DFT (LDA) run on SnGeSeTe (R3m), (11-20) surface, 6.3 Å film finished: E_vac − E_VBM = 4.74 eV
DFT-PBEsol run on Ga₃PAsSb (Cm), (010)-oriented surface, 6.1 Å slab finished: E_vac − E_VBM = 4.97 eV
HSE06@PBE run on Li₂NbBiO₆ (R-3), (11-20)-oriented surface, 5.2 Å slab finished: E_vac − E_VBM = 7.99 eV
DFT-PBEsol run on rock-salt sodium chloride, (110)-oriented surface, 7.9 Å slab finished: E_vac − E_VBM = 6.30 eV; vs lab value: NaCl (Fm-3m): ionisation energy 8.54 eV (photoelectric threshold)
PBE+SOC run on ordered Ga₀.₅Al₀.₅As (Pmn2₁), (110)-oriented surface, 10.8 Å slab finished: E_vac − E_VBM = 4.88 eV
PBE+D3(BJ) run on paraguanajuatite (bismuth selenide), sheet, 1 ML finished: E_vac − E_VBM = 5.94 eV
HSE06@PBE run on thortveitite-type magnesium pyroarsenate, (110)-oriented surface, 10.3 Å slab finished: E_vac − E_VBM = 9.07 eV
DFT-PBEsol run on ordered Hf₀.₅Ti₀.₅O₂ (P2₁), (001)-oriented surface, 15.1 Å slab finished: E_vac − E_VBM = 4.41 eV
DFT (LDA) run on 1T-SnSe2 (P-3m1), sheet, 3 layers finished: E_vac − E_VBM = 6.01 eV
r2SCAN+D3(BJ) run on β-Ga2O3 (C2/m), (001) surface, 22.6 Å film finished: E_vac − E_VBM = 7.06 eV
WC run on LiCuClBr (P3m1), (11-20) surface, 7.8 Å film finished: E_vac − E_VBM = 4.70 eV
r2SCAN+D3(BJ) run on ordered Ga₀.₅Al₀.₅Sb₀.₅As₀.₅ (R3m), (11-20)-oriented surface, 8.3 Å slab finished: E_vac − E_VBM = 5.15 eV
DFT-r2SCAN run on NaNCO (R3m), (11-20)-oriented surface, 3.5 Å slab finished: E_vac − E_VBM = 6.90 eV
rev-vdW-DF2 run on molybdite (molybdenum trioxide), sheet, 1 ML finished: E_vac − E_VBM = 8.68 eV; vs lab value: MoO3 (Pnma): ionisation energy 9.5 eV
DFT-PBEsol run on cubic barium chloride (Fm-3m), (111)-oriented surface, 4.3 Å slab finished: E_vac − E_VBM = 7.04 eV
DFT-HSE06 run on BeCl2 (P-3m1), sheet, 2 layers finished: E_vac − E_VBM = 8.49 eV
MS2 run on cadmium selenide, (110) film, approx. thickness 13 Å, S instead of the outermost Se finished: E_vac − E_VBM = 5.92 eV
DFT-PBE run on GeSi₅ (I-4m2), (100)-oriented surface, d_slab = 7.8 Å, hydrogen termination finished: E_vac − E_VBM = 4.72 eV
r2SCAN+D3(BJ) run on Hf₂ZrS₂Se₄ (Cm), sheet, 2-layer stack (remark: doubtful) finished: E_vac − E_VBM = 6.04 eV
HSE06@PBE run on antimony phosphate (P2₁/m), (010)-oriented surface, 18.2 Å slab (remark: doubtful) finished: E_vac − E_VBM = 7.57 eV
DFT-PBE run on Hf₂TiS₆ (C2/m), sheet, 1 ML finished: E_vac − E_VBM = 6.35 eV
DFT-r2SCAN run on rock-salt NaBr (Fm-3m), (001) surface, 6.0 Å film finished: E_vac − E_VBM = 6.86 eV
DFT-r2SCAN run on sodium bismuth sulfide (R-3m), (11-20)-oriented surface, 4.0 Å slab finished: E_vac − E_VBM = 5.05 eV
DFT-PBE run on ilmenite NaSbO3 (R-3), (10-11) surface, 13.5 Å film finished: E_vac − E_VBM = 6.31 eV